First-principles data

r2SCAN+rVV10 gives vinyltrimethylsilane adsorbed on bare Cu(111) (molecularly adsorbed at 1.14 per nm²) a net Bader charge on the adsorbate of -0.17 e and a work function change on adsorption of -0.99 eV. rev-vdW-DF2 gives the reaction Mo(CH3C(CH2)(CH3)N)((CH3)3CN)* → Mo((CH3)3CN)* + CH3C(CH2)(CH3)N* on Mo/N-terminated β-Mo2N(001) a Mo-N distance in the transition state (breaking bond) of 2.79 Å, a magnitude of the transition state's imaginary frequency (rigid slab) of 64 cm-1, a net Bader charge on the adsorbate in the transition state of -1.41 e and a zero-point correction to the forward barrier of -0.04 eV. ωB97M-V//r2SCAN+rVV10 gives bis(tert-butylimido)bis(dimethylamido)molybdenum adsorbed on amorphous Ta2O5 with 4.7 OH per nm² (1.27 nm² cell) (remark: not checked against measurements; a lower, reacted state exists; crowded by its periodic images; one patch of a glass that a learned potential made; the slab has a lower form) a molecular adsorption energy (negative if bound) of -2.04 eV. ωB97M-V/SMD//B3LYP-D4 predicts that the aqueous-phase Si-H cleavage reaction between HF and the Si(GeH3)F2-H cluster representing SiGe (extra explicit waters: 3, etchant: 1 M, mechanism: associative) (remark: this method missed its lab check; in ωB97M-V/SMD it lies below a neighboring minimum, so is no barrier from that side) has a Gibbs energy of the first transition state relative to the separated reactants (Si-F forms and H transfer, 25 °C) of 24.9 kJ/mol. RPBE//rev-vdW-DF2 gives Ti3O [P-31c] (remark: not checked against measurements) a formation energy of -1.3 eV/atom. r2SCAN with semicore states predicts that a Zn atom (bonded to 4 O at 1.87 to 2.02 Å) in amorphous 3:1:2 indium-gallium-zinc oxide (defect-free, melt-quenched sample 2) (remark: such values missed their lab check; a learned potential made the glass) has a quadrupole coupling C_Q of ⁶⁷Zn of -30.5 MHz. GGA-PBEsol gives magnesium at the germanium position in zinc-blende GeSi (ordered structure, neutral charge state, 2 unpaired electrons) (remark: rough, as its electronic state depends on the k-points) a distance from Mg to Si (the 3 nearest Si) of 2.53 Å, a stretching force constant between Mg and Si (the 3 nearest Si) of 4.8 eV/Å², a distance from Mg to Si (the 4th nearest Si) of 2.55 Å and a stretching force constant between Mg and Si (the 4th nearest Si) of 5.2 eV/Å². r²SCAN predicts that calcium at the magnesium position in periclase (magnesia) (electrically neutral) has an on-site force constant of Ca (in any direction) of 18.3 eV/Å². HSE06 on r2SCAN geometries gives slip by 1/2[1-10] on the (111) plane in aluminum antimonide [F-43m] (shuffle set, n = 10×10²⁰ cm⁻³) (remark: not checked against measurements) a unstable stacking fault energy (relaxed only along the normal) of 717 mJ/m². PBE0-D3(BJ)//ωB97X-D3(BJ) gives the gas-phase dissociative electron attachment e⁻ + Ta(iPr)Cl4 → Ta(iPr)Cl3⁻ + Cl (remark: not checked against measurements) a thermochemical threshold energy at 0 K of 2.50 eV. r2SCAN+rVV10 gives a surface O atom (bonded to Si, and to Si of the adsorbate; level with the adsorbate-free surface's top heavy atom) beside the adsorbed product of the step O-Si(SiCl3)Cl2* + NH3 → O-Si(SiCl3)Cl(NH2)* + HCl (earlier: Si2Cl6 binds at O-H and loses Cl as HCl; SiCl3 = trichlorosilyl) on (101) surface of α-cristobalite SiO2 with a single-silanol density of 4.9 nm⁻² (at a coverage of 0.61/nm²) (remark: the product may have lower forms) a bond length O-Si of 1.61 Å and a bond length O-Si (to the adsorbate) of 1.60 Å. detailed balance with unit sticking on optB88-vdW//rev-vdW-DF2 predicts that atomic I adsorbed on Si-terminated C49-TiSi2(021) (axes a < c < b) (remark: the same calculation in rev-vdW-DF2 missed its lab check on binding energies) has a log10 of the desorption rate constant in s⁻¹ (200 °C) of -15.0, a log10 of the desorption rate constant in s⁻¹ (300 °C) of -9.9 and a log10 of the desorption rate constant in s⁻¹ (400 °C) of -6.4. r2SCAN+rVV10 with PBEsol's Born charges and ε∞ predicts that CaGeO3 with the perovskite structure (Pnma, relaxed to zero stress, pseudocubic a ≤ b ≤ c, monodomain, T = 0 K, strain held fixed) has a static permittivity along a of 17.8, a static permittivity along b of 17.7 and a static permittivity along c of 17.7. PBEsol ΔSCF on HSE06 geometries gives an O atom (bonded to 1 Si at 1.61 Å and 1 Al at 1.69 Å with an angle of 145°; 0.5 Å into the amorphous Al2O3 from the interface) in a stack of Al2O3 layer on the (001) surface of silicon (remark: atoms' shifts narrowly missed their lab check; one small model of the interface) a core-level O 1s binding-energy shift (relative to the mean line inside the amorphous Al2O3) of -0.83 eV, an initial-state part of the O 1s shift (relative to the mean line inside the amorphous Al2O3) of -0.32 eV and a final-state (screening) part of the O 1s shift (relative to the mean line inside the amorphous Al2O3) of -0.51 eV. GGA-PBEsol predicts that wurtzite AlN with Be on 12.5% of the cation sites and Si on 12.5% of the cation sites (stress-free, one quasi-random Al36Be6Si6N48 cell, uniform polarization reversal through the layered hexagonal structure) (remark: not checked against measurements) has a switching barrier of 232.9 meV per formula unit, an energy of the reversed state relative to the start, with the dopants left in place of 0.5 meV per formula unit and a spontaneous polarization (half the charge switched along c) of 139.0 μC/cm². LAK predicts that Al3Ir [P6_3/mmc] (DFT-r2SCAN optimised crystal structure) has a ballistic conductance per area (across the (0001) plane) of 0.338 ×10¹⁵ S/m², a ballistic conductance per area (across the (10-10) plane) of 0.235 ×10¹⁵ S/m², a ballistic conductance per area (across the (11-20) plane) of 0.237 ×10¹⁵ S/m² and a ballistic conductance per area (across the (10-11) plane) of 0.257 ×10¹⁵ S/m².